DFT results

- Ni2 Si3 Ti1 (space group R3m, #160), pressurized to 1.5 GPa: DFT-PBEsol average volume per atom 13.4 A^3/atom
- Ba1 Cu1 O1 S1 (space group Pmmm, #47), +0.75% [001] uniaxial strain: DFT-PBEsol DOS within ~0.2 eV of EF 0.418 states/eV per atom, mean Fermi speed 4.302 10⁵ m/s
- HfFe4Zn2Ge (space group P4/mmm): MACE-MPA-0 (machine-learned potential) incompressibility 137 GPa
- As3 Ga5 N5 Sb3 (space group Pm, #6), at the lattice parameters of Ga5Al3N5As3: DFT-PBEsol average nearest-neighbor distance 2.082 angstrom, mean distance between the Sb site and its first-shell neighbors 2.294 angstrom